{"compound": "LiGaSe2", "space_group": "#49", "system": "Pccm chemical order, 50% hetero-pairs", "method": "PET-OMat-S (machine-learned potential)", "remark": "doubtful: it includes the strain energy of another functional's geometry", "energy difference ΔE with respect to the Ibam ordered configuration [meV atom⁻¹]": 8.052}
{"compound": "IrCo5", "space_group": "#12", "method": "r2SCAN meta-GGA", "net spin moment [Bohr magnetons per atom]": 1.67}
{"compound": "Tl3AsSe3", "space_group": "#160", "system": "uniaxial strain ∥ [1-100]: +1.5%", "method": "HSE06@PBE", "theoretical bandgap [eV]": 0.85, "observed": "unstrained Tl3AsSe3 (R3m): band gap = 1.3 eV"}
{"compound": "V3MoC4", "space_group": "P4/mmm", "method": "GGA-PBEsol", "remark": "doubtful", "elastic constant C33 [GPa]": 721.7}